First-principles data

According to r2SCAN+rVV10, one Li atom on a perfect, vacancy-free 1T-SnS$_{2}$ ML sheet (freestanding) (at the transition state for passing through) (remark: the spin state depends on the k-mesh) has a site-projected moment of Li (Hirshfeld scheme) of 0.01 μB and a total magnetic moment of 1 μB.
According to PBE0-D3(BJ), the gas-phase reaction SeH2 + NH3 → SeH(NH2) + H2 has a size of the imaginary frequency along the reaction coordinate at the transition state of 1159 1/cm, a r‡(N···H), breaking of 1.138 Å, a r‡(Se···H), breaking of 2.032 Å, a r$_{TS}$(H-H, forming) of 1.263 Å and a d(Se-N) of the forming bond in the transition state of 1.953 Å.
At the ωB97M-V/SMD//B3LYP-D4 level, Si–C bond cleavage by aqueous F⁻ in the low-k organosilicate cluster model SiF$_{3}$-CH$_{3}$ (4 further explicit waters, etchant at 1 mol/L, associative path) (remark: this method missed its lab check; no saddle was found, so a constrained structure stands in for it) shows an electronic energy change from the separated reactants to the first transition state (forming the Si-F bond) of -22.3 kJ mol⁻¹.
According to dielectric-dependent range-separated hybrid r2SCAN, nitrogen atom replacing selenium in a free-standing GaSe monolayer (remark: the defect holds the carrier little better than the perfect sheet does; a charge is only barely stable; such values missed their lab check) has an ε(1+/0) − E$_{v}$ of 0.28 eV, an E$_{c}$ − ε(1+/0) of 3.45 eV and an absolute (+1/0) transition level (vacuum level = 0) of -6.51 eV.